{"formula": "gaseous RhCl(CO)3⁻", "case": "doublet, anion of: tricarbonylchlororhodium", "xc": "ωB97X-D3(BJ)", "widest C–Rh–Cl angle [deg]": 151}